Computed values

| Crystal | Space group | Method | Remark | ΔE_mix vs. Fm-3m ScN and Fm-3m InN [meV atom⁻¹] |
|---|---|---|---|---|
| ScInN2 | P4/mmm | rev-vdW-DF2 | doubtful: it includes the strain energy of another functional's geometry | 75.39 |
| ScIn3N4 | Pm-3m | GGA-PBEsol | doubtful: it includes the strain energy of another functional's geometry | 57.93 |
| Sc3InN4 | Pm-3m | LAK | - | 46.24 |